1. Si$_2$Ti [Fddd], 0.2 at.% excess Si, axis setting a < b < c: PBEsol + transition-state theory with r²SCAN vibrations (remark: the same calculation in r2SCAN missed its lab check on diffusion in compounds; leaves out a mechanism that could be faster; a lower path may exist) Arrhenius activation energy of the b-axis net-transport diffusion coefficient (not the tracer one) of Si at 300 °C 1.89 eV, log10 of the mass-transport (non-tracer) diffusion coefficient of Si along the b axis in cm²/s at 100 °C -28.3, log10 of the mass-transport (non-tracer) diffusion coefficient of Si along the b axis in cm²/s at 300 °C -19.4, log10 of the mass-transport (non-tracer) diffusion coefficient of Si along the b axis in cm²/s at 400 °C -16.9
2. layered hexagonal (held flat) ZnO with Mg on 16.7% of the cation sites, clamped to the wurtzite phase's (0001) plane at +3% biaxial strain, one quasi-random Zn40Mg8O48 cell: HSE06 on r²SCAN+rVV10 geometries (remark: not checked against measurements) energy above the wurtzite film 121.7 meV per formula unit
3. Zn in place of one Ir atom 2.3 Å below the Al/Ir-terminated IrAl(110) surface: BEEF-vdW on rescaled rev-vdW-DF2 geometries (remark: the same calculation in rev-vdW-DF2 missed its lab check on pure metals) Zn_Ir defect formation energy with chemical potentials from solid Zn and solid Ir 1.50 eV, segregation energy relative to the equivalent site 4.4 Å below the surface (negative if this site is favored) -0.57 eV
4. single molybdenum adatom on molybdenum (110) with gold on a quarter of the top-layer lattice sites: r²SCAN+rVV10 (remark: this method missed its lab check on metal adatoms; the added element's arrangement is assumed; one such structure, met by chance) E$_{ads}$ (free-atom reference) after it has entered or rearranged the surface -6.507 eV
5. SrZrO$_3$ (perovskite), (001)-oriented film under -2% biaxial strain, space group P21/m, pseudocubic axes with a ≤ b, single domain, 0 K, constant strain: DFT (LDA) (remark: not checked against measurements) average static dielectric constant 31.5, static out-of-plane permittivity 39.3, total (electronic + ionic) dielectric constant along a 25.1, static dielectric constant along b 30.2, static permittivity ε$_c$ 39.3
6. H/θ-CuAl$_2$(100) (Al termination, 1 adatom/cell), surface termination: first layer 1.09 Å above second layer ((Al)), surface unit cell area 115 Å²: DFT-r2SCAN (remark: the bare face reconstructs in this cell) avg. Al-H bond length, deposit–substrate 1.60 angstrom
7. Cl on O's site in amorphous In-Ga-Zn oxide (In:Ga:Zn = 1:1:2), at an O site originally bonded to Zn at 1.94 Å, Zn at 2.00 Å, In at 2.12 Å, Ga at 2.14 Å: DFT-r2SCAN (remark: a learned potential made the glass; not checked against measurements; one site in one model; includes a lasting rearrangement of the glass) transition level (−1/+1) below E$_c$ -0.79 eV
8. NbIr3 [Pm-3m], r2SCAN structure: PBEsol + Boltzmann transport with a constant mean free path (remark: not checked against measurements) [ρ(B) − ρ(0)]/ρ(0) (orbital, B ⊥ J, mean of three axes, Bλ = 100 T nm) 0.51 %, [ρ(B) − ρ(0)]/ρ(0) (orbital, B ⊥ J, mean of three axes, Bλ = 1000 T nm) 24 %, ordinary (orbital) longitudinal magnetoresistance averaged over three axes at a field–mean-free-path product of 100 T nm 0.072 %, ordinary (orbital) longitudinal magnetoresistance averaged over three axes at a field–mean-free-path product of 1000 T nm 1.4 %
9. alpha-quartz O$_2$Si [P3$_2$21], carbon incorporated on the silicon sublattice complexed with tin incorporated on the silicon sublattice, charge +1, spin 1/2, about C1 symmetry, nucleus: Si with 4 O at 1.61 to 1.62 Å, 3.44 Å from the atom with the most spin: DFT-HSE06 (remark: the isotropic part lacks core polarization) ²⁹Si principal hyperfine coupling constant (smallest in magnitude) 0.84 MHz, intermediate-magnitude principal value of the ²⁹Si hyperfine tensor 2.27 MHz, ²⁹Si principal hyperfine coupling constant of largest magnitude 2.37 MHz
10. NbSi$_2$ [P6$_2$22], 0.2 atomic percent excess silicon: PBEsol + transition-state theory with r²SCAN vibrations (remark: the same calculation in r2SCAN missed its lab check on diffusion in compounds; a lower path may exist) activation energy for net-transport (non-tracer) diffusion of Si along the c axis at 300 °C 2.79 eV, log₁₀ of the c-axis Si diffusivity for net mass transport (not the tracer diffusivity) in cm²/s at 100 °C -39.3, log₁₀ of the c-axis Si diffusivity for net mass transport (not the tracer diffusivity) in cm²/s at 300 °C -26.2, log₁₀ of the c-axis Si diffusivity for net mass transport (not the tracer diffusivity) in cm²/s at 400 °C -22.5
11. amorphous TiO2 with 4.1 OH per nm², reaction HfCpCl3 → Hf(C5H5)Cl2* + Cl* (HfCpCl3 = trichloro(cyclopentadienyl)hafnium), 1.46 nm² cell, gas at 10 Pa: transition-state theory on HSE06-D3(BJ)//r²SCAN+rVV10 (remark: r2SCAN+rVV10 missed its lab check on sticking probabilities; one patch of a glass that a learned potential made; the saddle may be that of another motion) lg(k/s⁻¹) for the reaction starting from the adsorbed state, 250 °C 9.1
12. gas-phase dissociation ZnEt → Zn + C2H5: B2GP-PLYP-D3(BJ)//ωB97X-D3(BJ) (remark: not checked against measurements) BDE(0 K) 0.42 eV
13. reaction SiN(C(CH3)(NCH3))(CH3)* → Me-amd* + Si* on Ni/Si-terminated NiSi(111), Me-amd: N,N'-dimethylacetamidinate: harmonic transition-state theory on rev-vdW-DF2 (remark: this method missed its lab check on barriers; the surface itself rearranges) log10(k$_f$/s⁻¹) at 200 °C 5.7, log10(k$_f$/s⁻¹) at 300 °C 6.9, log10(k$_f$/s⁻¹) at 400 °C 7.8, log10 of the reverse rate constant in s⁻¹ at 300 °C, per site at unit coverages 4.5
14. Ru(0001) (clean surface), ordered monolayer of the thiol C11H25NS (R-SH → RS* + ½ H2, R = 11-aminoundecyl), 2-molecule cell, 4.54 molecules/nm²: rev-vdW-DF2 (remark: not checked against measurements) monolayer formation energy per molecule from the uncoated substrate and the vapor (negative values favorable) -3.12 eV, grafting energy per unit area from the vapour onto the ungrafted surface (negative = favourable) -14.2 eV/nm², work function of the surface without the monolayer 5.34 eV
15. oxygen interstitial in an tungsten(110)/amorphous Al$_2$O$_3$/tungsten(110) stack, 1.5 Å from the terminating plane of the electrode at interface 2, density per area 8.8×10¹³ cm⁻²: LAK (remark: one site in one model; not checked against measurements) defect formation energy at the electrode Fermi level, referenced to O$_2$ molecules -4.19 eV
16. CdHfO$_3$ (perovskite), fully relaxed, R3c, pseudocubic setting, a ≤ b ≤ c: DFT (LDA) (remark: the same calculation in r2SCAN+rVV10 missed its lab check) soft-mode frequency along the a axis 204 cm-1, soft-mode frequency ω$_s$ in the b direction 204 cm-1, c-axis soft-mode frequency 180 cm-1, soft-mode fraction of the ionic dielectric tensor component ε$_{ion}$,aa 0.31, ratio of the soft-mode dielectric strength to the ionic permittivity along b 0.31, soft-mode fraction of the ionic dielectric constant along c 0.13
17. hydrolysis of the Si–N bond in the silicon nitride cluster model Si(NH$_2$)$_2$F-NHSiH$_3$ by water in aqueous solution, +3 explicit H2O, pure H2O, associative: r²SCAN-D4/SMD//B3LYP-D4 (remark: this method missed its lab check; in ωB97M-V/SMD it lies below a neighboring minimum, so is no barrier from that side) Gibbs free energy of the fourth transition state (H transfer) relative to the separated reactants at 25 °C 4.6 kJ/mol
18. gas-phase reaction Fe(CO)4(thf) → Fe(CO)3(thf) + CO, thf: tetrahydrofuran: a collision-limit estimate on CCSD(T)//PBE0-D3(BJ) (remark: not checked against measurements; a ground state's spin is unsure; a large T1 diagnostic; the program warned about an electronic state) log₁₀ of the upper-bound high-pressure-limit rate coefficient in s⁻¹ at 200 °C 5.8, log₁₀ of the upper-bound high-pressure-limit rate coefficient in s⁻¹ at 300 °C 8.2, log₁₀ of the upper-bound high-pressure-limit rate coefficient in s⁻¹ at 400 °C 9.9
19. hydrogenated amorphous carbon (a-C:H) with 36% H (modelled as C96H54), one N2 molecule, at one cell's bottleneck, in a ring of 25 C atoms, centred 1.52 Å from the nearest atom of the undisturbed glass, closest contact N to H 2.10 Å: r²SCAN+rVV10 (remark: not checked against measurements; the glass is a bond-switching model; for the intact gas, which may also react with the glass) E$_a$ for permeation (highest transition state on the easiest route through the glass vs. the free gas) 1.83 eV, diffusion barrier (highest point on the lowest-barrier path through the glass, relative to the lowest-energy site) 1.60 eV, zero-point vibrational energy correction to the permeation barrier height 0.06 eV
20. gas-phase reaction RhCp(CO)2 → Rh(CO)2 + Cp: r²SCAN+rVV10//PBE0-D3(BJ) (remark: not checked against measurements) ΔH$_r$(T = 298 K) 372.1 kJ/mol
21. gaseous RuBr3⁻, anion of: ruthenium tribromide: ωB97M-V//ωB97X-D3(BJ) spin multiplicity of the ground state 5
22. amorphous In-Zn oxide (In:Zn = 1:2), In atom (with a share of the trapped electrons; neighbours O at 2.10, 2.30 and 2.33 Å; nearest metal Zn at 2.58 Å; 3.13 Å from the defect) at interstitial H (charge -1; as a hydroxyl; nearest metals Zn at 2.3 Å, Zn at 2.4 Å, Zn at 2.5 Å, In at 2.8 Å and Zn at 3.0 Å): DFT-r2SCAN (remark: not checked against measurements; a learned potential made the glass; metals trap two of the electrons, and in HSE06 such forms are almost never as stable as charge +1; without the cell's charged background, about 0.2 eV higher per unit of positive charge; with the core hole its sign may differ) initial-state In 1s core-level binding energy shift relative to the In average in the defect-free film 0.47 eV, initial-state ΔBE(In 1s) vs. the same atom without the defect 0.28 eV
23. vapor-phase oxidative addition (OA) step RhCl(CO)$_2$ + H$_2$O → RhH(OH)Cl(CO)$_2$: ωB97X-D3(BJ) O···H distance for the cleaved bond in the product 2.69 angstrom, Mayer's bond order for the ruptured oxygen-hydrogen bond in the reaction product 0.00, r(Rh–O) for the bond formed in the product 1.92 angstrom, product Mayer bond order for the newly created Rh–O bond 0.90, r(Rh–H) for the bond formed in the product 1.50 angstrom, product Mayer bond order for the newly created Rh–H bond 0.93
24. hydrogen–aluminum neutral-atom pair in isolation, classical trajectories on the repulsive branch of the lowest potential curve found, Al impinging on stationary H, laboratory impact energy: scalar-relativistic r²SCAN (remark: not checked against measurements) cross-section for nuclear stopping at an energy of 2777 eV 124 eV Å², cross-section for nuclear stopping at an energy of 8330 eV 130 eV Å², cross-section for nuclear stopping at an energy of 27767 eV 122 eV Å²
25. Al–amidinate cleavage in adsorbed [MeC(NMe)2]AlI yielding surface-bound AlI and MeC(NMe)2 fragments on Al/Co-terminated CoAl(110), Me-amd: N,N'-dimethylacetamidinate: rev-vdW-DF2 (remark: this method puts whole depositions too far uphill; a bond is so stretched that an adsorbate may be little more than its pieces) energy of reaction with all species adsorbed separately 0.69 eV
26. GaInO$_4$Zn [P2/m], vacancy on the gallium sublattice complexed with a hydrogen interstitial, Ga and Zn ordered in rows, charge -1, spin 1/2, about C1 symmetry, nucleus: O with 1 Ga at 1.89 Å and 1 Zn at 2.00 Å, with the most spin: DD-PBE0 on HSE06 geometries (remark: this charge is never the stable one) isotropic ¹⁷O hyperfine constant A$_{iso}$ -44.7 MHz, axial component of the ¹⁷O hyperfine tensor, (A∥ − A$_{iso}$)/2 -121 MHz, eQV_zz/h at the ¹⁷O nucleus -13.2 MHz, net spin within the atom's Voronoi cell 0.799 electrons
27. one Fe atom on suspended single-layer 1H-WSe$_2$ with a pair of neighbouring V_Se in the upper face: HSE06+rVV10 on r²SCAN+rVV10 geometries (remark: not checked against measurements) energy barrier for penetration through the sheet from above, measured from the landing site 3.33 eV, penetration barrier from below, relative to the landing site 1.15 eV
28. MgO, nitrogen incorporated on the oxygen sublattice, net charge: +1, number of unpaired electrons: 2: PBEsol (partly with r²SCAN force constants) + T-matrix (remark: not checked against measurements; the defect's scattering is probably a little low; a weak resonance can come from the cell's size; leaves out scattering by the defect's spin or reorientation; sensitive to a small gap between the defect's levels) frequency of resonant phonon scattering 3.1 THz
29. amorphous mixed oxide of indium, gallium and zinc in the atomic proportions 2:2:1, O atom (of a hydroxyl; neighbours In at 2.08 Å (which has 5 O), In at 2.26 Å (6 O), In at 2.59 Å (5 O); H at 0.986 Å; 0.99 Å from the defect) at interstitial H (charge -1; as a hydroxyl; nearest metals In at 2.6 Å, In at 2.6 Å, In at 2.7 Å, Ga at 2.8 Å and In at 2.8 Å): DFT-r2SCAN (remark: not checked against measurements; a learned potential made the glass; it may ionize in a larger cell; metals trap two of the electrons, and in HSE06 such forms are almost never as stable as charge +1; without the cell's charged background, about 0.2 eV higher per unit of positive charge; with the core hole its sign may differ) initial-state O 1s core-level binding energy shift relative to the O average in the defect-free film 0.63 eV, initial-state ΔBE(O 1s) vs. the same atom without the defect 0.92 eV
30. amorphous mixed oxide of indium, gallium and zinc in the atomic proportions 5:1:6, O atom (bonded to 4 In; 3.10 Å from the defect) at an O vacancy (charge +2; the missing O was bonded to 2 In and 1 Zn; nearest metals Zn at 2.1 Å, In at 2.4 Å, In at 2.4 Å, Zn at 3.0 Å and In at 3.3 Å): DFT-r2SCAN (remark: not checked against measurements; a learned potential made the glass; includes a lasting rearrangement of the glass; without the cell's charged background, about 0.2 eV higher per unit of positive charge; with the core hole its sign may differ) initial-state O 1s core-level binding energy shift relative to the O average in the defect-free film 0.19 eV, initial-state ΔBE(O 1s) vs. the same atom without the defect 0.07 eV
31. H$_3$O⁺-assisted cleavage of the Si–O bond by HF in water for the Si(OSiH$_3$)$_2$Cl-OSiH$_3$ cluster model of SiO$_2$, 3 extra explicit H2O, [preassociated etchant] = 1 M, associative mechanism: LC-ωPBE-D3(BJ)/SMD//B3LYP-D4 (remark: this method missed its lab check; the change with temperature is unreliable) log10 of the reaction rate per bond in 1/s from the Eyring equation at 80 °C with the preassociated etchant complex at 1 M 0.0
32. gas-phase dissociative ionization e⁻ + GeMe2F2 → GeMe2F⁺ + F + 2 e⁻: PBE0-D3(BJ)//ωB97X-D3(BJ) (remark: not checked against measurements) thermochemical threshold at 0 K 12.58 eV